Crystal & Symmetry & Theory & Calculated energy gap [eV] & lab value \\
\hline
TlBi$_4$In$_6$AlS$_{18}$ & Pm & HSE06+D3 & 2.27 & - \\
RaYZn$_7$Sc$_{15}$O$_{32}$ & R3m & r²SCANh & 4.88 & - \\
CsCuTeS$_3$ & P2$_1$3 & hybrid DFT (HSE06) & 2.71 & CsCuTeS3 (cubic): band gap = 2.15 eV \\
BaRuO3 & P-6m2 & DFT (r2SCAN) & 0.36 & - \\
Sn2GeF6 & P-1 & hybrid DFT (HSE06) & 4.34 & - \\
Zn$_3$SeO$_6$ & R$\bar{3}$ & hybrid DFT (HSE06) & 3.02 & - \\
Na$_8$TiAs$_4$ & Fd$\bar{3}$m & hybrid DFT (HSE06) & 1.77 & - \\
K$_3$ScAs$_2$ & Ibam & DFT (r2SCAN) & 1.34 & - \\